DFT results

| crystal | symmetry | experiment | theory | result |
|---|---|---|---|---|
| Mg3NbNi8Ga3Ge | Pm-3m | - | r2SCAN | density 7.50 g/cm3; cohesive energy Ec 4.12 eV atom⁻¹; total DOS at the Fermi energy 0.623 per eV per atom |
| tetragonal Mg₂AlSbN₄ | I-4 | - | r²SCAN+rVV10 | density 4.20 g/cm3; decomposition energy (negative if stable) 28 meV atom⁻¹; cohesive energy Ec 4.52 eV atom⁻¹ |
| cubic SbTe | Fm-3m | - | r²SCAN+rVV10 | density 6.73 g/cm3; decomposition energy (negative if stable) 139 meV atom⁻¹; cohesive energy Ec 2.62 eV atom⁻¹; total DOS at the Fermi energy 0.59 per eV per atom |
| W12Si23Bi4As | P4/nmm | - | r2SCAN | density 10.02 g/cm3; decomposition energy (negative if stable) 24 meV atom⁻¹; cohesive energy Ec 5.62 eV atom⁻¹; total DOS at the Fermi energy 0.17 per eV per atom |
| ScCoAlSi | Cmc21 | - | r2SCAN | density 4.51 g/cm3; decomposition energy (negative if stable) 56 meV atom⁻¹; cohesive energy Ec 4.90 eV atom⁻¹; total DOS at the Fermi energy 0.38 per eV per atom |
| rhombohedral Ni₆Fe₃S₈ | R-3m | - | r2SCAN | density 5.03 g/cm3; decomposition energy (negative if stable) 10 meV atom⁻¹; cohesive energy Ec 4.34 eV atom⁻¹; total DOS at the Fermi energy 0.54 per eV per atom |
| orthorhombic CuTa₂O₆ | Pbcn | - | r2SCAN | density 8.60 g/cm3; decomposition energy (negative if stable) 45 meV atom⁻¹; cohesive energy Ec 6.62 eV atom⁻¹ |
| orthorhombic RaNiO₃ | Pnma | - | r²SCAN+U | density 6.26 g/cm3; decomposition energy (negative if stable) 332 meV atom⁻¹ |
| eta-AlF₃ | - | AlF3 (R-3c): cohesive energy 510 kcal/mol (298 K); AlF3 (trigonal, R-3c): density 3.1 g/cm³ | r2SCAN | density 2.50 g/cm3; decomposition energy (negative if stable) 20 meV atom⁻¹; cohesive energy Ec 5.41 eV atom⁻¹ |
| Bi5Sb3C6H12Te10Cl4 | P1 | - | rev-vdW-DF2 | density 5.34 g/cm3 |
| hexagonal KGeSb | P6₃mc | - | r²SCAN+rVV10 | density 4.10 g/cm3; decomposition energy (negative if stable) 46 meV atom⁻¹; cohesive energy Ec 2.92 eV atom⁻¹ |
| chalcopyrite CuAlTe₂ | - | density 5.5 g/cm³ (chalcopyrite) | r²SCAN+rVV10 | density 5.30 g/cm3; decomposition energy (negative if stable) -33 meV atom⁻¹; cohesive energy Ec 3.60 eV atom⁻¹ |
| tetragonal CaPt₂Si₂ | I4/mmm | - | r2SCAN | density 8.99 g/cm3; cohesive energy Ec 5.49 eV atom⁻¹; total DOS at the Fermi energy 0.376 per eV per atom |
| rhombohedral RbNiGa₄As₂ | R-3m | - | r2SCAN | density 5.63 g/cm3; decomposition energy (negative if stable) 35 meV atom⁻¹; cohesive energy Ec 3.23 eV atom⁻¹; total DOS at the Fermi energy 0.11 per eV per atom |
| monoclinic CaHf₂O₅ | P2₁/c | - | r2SCAN | density 8.96 g/cm3; decomposition energy (negative if stable) 56 meV atom⁻¹; cohesive energy Ec 7.28 eV atom⁻¹ |
| monoclinic KNaScInO₄ | P2₁/m | - | r2SCAN | density 4.55 g/cm3; cohesive energy Ec 4.90 eV atom⁻¹ |